Simulation summary

Calculations on N2O* → N2* + O* on Rh(111) precovered with 9.9 O/nm² (in-plane cell area 1.01 nm²) with harmonic transition-state theory on RPBE//rev-vdW-DF2 (remark: the barrier may be far too high, as the path may not begin at the reactant's lowest pose; the layer rearranges into a higher form than its reference, and a lower one may exist; the search may have missed a lower arrangement of the layer; the reactant is unbound in this method, so this means little) yield a log10 kf(200 °C) in s⁻¹ of -6.2, a log10 kf(300 °C) in s⁻¹ of -3.3 and a log10 kf(400 °C) in s⁻¹ of -1.2. With harmonic transition-state theory on rev-vdW-DF2, we obtain for the reaction Ru(CO)4* → Ru(CO)3* + CO* on Ru(0001) precovered with 3.9 CO per nm² (1.02 nm² cell) (remark: this method missed its lab check on clean surfaces' barriers; a ligand is bound by another atom than usual; an adsorbed state may be short-lived; the barrier may be far too high, as the top wasn't joined to the reactant; no saddle, as the path falls straight to the products; may be too fast, as any rise to the separated fragments isn't counted) a log10 kf(200 °C) in s⁻¹ of 9.8, a log10 kf(300 °C) in s⁻¹ of 10.5 and a log10 kf(400 °C) in s⁻¹ of 11.1.